Simulation summary

intermetallic Hf2MoTl (space group P4/mmm, tetragonal) by Ziman's formula (on r2SCAN's electron-phonon coupling, with PBEsol's spin-orbit correction) → d ln ρ_e-ph/dT at T = 300 K (r2SCAN, SOC-corrected where applicable) 0.351 % per K